| compound | space group | case | theory | remark | result |
|---|---|---|---|---|---|
| interstitial H at the coincidence interface of Si-terminated CoSi2(111) with bcc Ta(110) | - | one solute atom per 1.22 nm², matched at 5:8 surface cells, rotated by 24.7°, Ta strained by 0.5% and -1.5% | r²SCAN | not checked against measurements; an idealized interface, with no sites tried inside the Ta; the conductor would break within itself first | free-surface segregation energy from an interstitial site in bulk CoSi2 (negative if bound) (solute on the Ta fracture surface) -2.03 eV |
| a-SiO₂ in the dried state (surface concentration of free OH: 1.4/nm²) with Si sites that are strained and exposed | - | SiHCl3 adsorbed, 1.45 nm² cell | transition-state theory on r2SCAN+rVV10 | not checked against measurements; one patch of a glass that a learned potential made; the slab has a lower form | Arrhenius activation energy of molecular desorption (250 °C) 0.46 eV; log10 of the prefactor of molecular desorption in s⁻¹ (250 °C) 16.0; log10 of the rate constant of molecular desorption in s⁻¹ (150 °C) 10.5; log10 of the rate constant of molecular desorption in s⁻¹ (250 °C) 11.6; log10 of the rate constant of molecular desorption in s⁻¹ (350 °C) 12.3; log10 of the rate constant of molecular desorption in s⁻¹ (450 °C) 12.8 |
| (100) crystal plane of beta-phase ZrF₄, as a surface | - | reaction Zr* + 4 F* + 3 SiI4(g) → Zr vacancy + ZrFI3(g) + 3 SiFI3(g) at a top Zr atom (originally bonded to 6 F), 1.54 nm² cell | r2SCAN+rVV10 | this method missed its lab check on which materials etch | overall reaction energy per atom removed 2.62 eV |
| wurtzite ZnO doped with 4.17% Be on the cation sites | - | stress-free, one quasi-random Zn46Be2O48 cell, single domain | LDA | not checked against measurements | piezoelectric constant e33 1.29 C/m²; piezoelectric constant e31 -0.68 C/m²; piezoelectric constant e15 -0.53 C/m²; piezoelectric constant e31,f of a clamped film -1.33 C/m² |
| gas-phase reaction TiBr4 + NH3 → TiBr3(NH2) + HBr | - | - | PBE0-D3(BJ) | not checked against measurements; the barrier from the reactants' complex may be much higher | activation enthalpy at 298 K (one step, from separated reactants) 67.2 kJ/mol; activation entropy at 298 K and 1 bar (one step, from separated reactants) -130 J/(mol K) |
| monoclinic Ga₂O₃ | - | N incorporated on the O sublattice next to N incorporated on the O sublattice (NO–NO), charge -1, spin 1/2, on the O site with 3 Ga at a mean 1.87 Å and the O site with 3 Ga at a mean 1.87 Å, about C2h symmetry, nucleus: Ga with 1 N at 1.85 Å and 3 O at 1.85 to 1.88 Å, 1.85 Å from the atom with the most spin, mean of 4 alike | DD-PBE0 on HSE06 geometries | this charge is never the stable one; the isotropic part lacks core polarization | isotropic ⁶⁹Ga hyperfine coupling a -84.9 MHz; axial ⁶⁹Ga hyperfine coupling b (A∥ = a + 2b) 2.33 MHz |
| gas-phase dissociative electron attachment e⁻ + YCl2(SMe) → YCl(SMe) + Cl⁻ | - | - | B2GP-PLYP-D3(BJ)//ωB97X-D3(BJ) | not checked against measurements | thermochemical threshold energy at 0 K 1.79 eV |
| Co(PF₃)₃(a) → Co(PF₃)₂(a) + PF₃(a), CoAl(110), Al/Co termination | - | - | r2SCAN+rVV10//rev-vdW-DF2 | the same calculation in rev-vdW-DF2 missed its lab check; the program warned about an electronic state; the barrier may be far too high, as the path may not begin at the reactant's lowest pose; only an estimate, as no saddle converged; the slab's lower magnetic state isn't used | activation barrier from the adsorbed reactant 0.43 eV |
| free-standing (001) slab of antipolar orthorhombic (Pbca) ZrO₂ with 2 cation layers | - | indexed on a 10.1 × 5.3 × 5.1 Å cell, bare | r2SCAN+rVV10 | not checked against measurements; the film left that phase as it relaxed, and what it became depends on the search | excess stress per face along the cell's 5.26 Å edge (positive if tensile) 1.60 N/m; excess stress per face perpendicular to the cell's 5.26 Å edge (positive if tensile) 0.63 N/m; magnitude of the shear excess stress per face along the cell's 5.26 Å edge 4.75 N/m |
| zincblende Si₀.₅Ge₀.₅ | F-43m | C interstitial defect (Cᵢ), an ordered alloy, charge +1, spin 1/2, about C2v symmetry, nucleus: Si with 4 Ge at 2.38 to 2.40 Å, 5.39 Å from the atom with the most spin, mean of 4 alike | r2SCAN on HSE06 geometries | sensitive to the k-mesh | net spin on the atom (in its Voronoi cell) 0.014 electrons |
| elementary step SiCl₃F* + * → SiCl₂F* + Cl* on TaSi₂(10-12) with Si termination | - | - | RPBE//rev-vdW-DF2 | the reactant is unbound in this method, so this means little | activation barrier from the adsorbed reactant 0.76 eV |
| the aqueous cleavage of the Si-N bond of Si(CH3)(OH)2-NHSiH3 (a cluster model of SiCN) by water | - | 3 further explicit waters, in pure water, associative path | PBE0-D3(BJ)/SMD//B3LYP-D4 | this method missed its lab check; ωB97M-V's Si-N barriers are far below those from measured etch rates | Gibbs energy barrier at 25 °C (largest rise from the reactants or any minimum reached first) 94.3 kJ/mol; log10 of the Eyring rate per bond in s⁻¹ (25 °C, in pure water) -3.7 |
| gaseous B(SiH3) | - | name: (silyl)boron | B2GP-PLYP-D3(BJ)//ωB97X-D3(BJ) | not checked against measurements; a structure keeps a stray imaginary mode | vertical ionization energy 8.27 eV; adiabatic ionization energy 8.07 eV; vertical electron affinity 0.76 eV; adiabatic electron affinity 0.92 eV |
| the gas-phase dissociation ScCp⁺ → Sc⁺ + Cp | - | - | ωB97M-V//ωB97X-D3(BJ) | not checked against measurements | dissociation energy at 0 K 4.56 eV |
| diamond cubic Si | Fd-3m | interstitial Ti, with the pure elements as reservoirs | HSE06 | a lower state may be missing; a hybrid suits this metal reservoir poorly; not checked against measurements | formation energy with Fermi level in mid gap 1.02 eV; most stable charge with Fermi level in mid gap 1 e; formation energy with Fermi level at valence band top (charge +2) 0.32 eV; formation energy with Fermi level at valence band top (charge +1) 0.45 eV; formation energy with Fermi level at valence band top (charge 0) 1.41 eV |
| acac overlayer on the mixed Co/Si termination of CoSi₂(110) | - | 1.62 nm² cell, acac: acetylacetonate | optB88-vdW//rev-vdW-DF2 | not checked against measurements | mean formation energy per adsorbate (0.6 per nm², against CH4(g), H2O(g) and H2(g)) 3.51 eV; mean formation energy per adsorbate (1.2 per nm², against CH4(g), H2O(g) and H2(g)) 3.48 eV; mean formation energy per adsorbate (1.9 per nm², against CH4(g), H2O(g) and H2(g)) 3.55 eV; mean formation energy per adsorbate (2.5 per nm², against CH4(g), H2O(g) and H2(g)) 3.69 eV; mean formation energy per adsorbate (3.1 per nm², against CH4(g), H2O(g) and H2(g)) 4.02 eV; mean formation energy per adsorbate (3.7 per nm², against CH4(g), H2O(g) and H2(g)) 4.28 eV |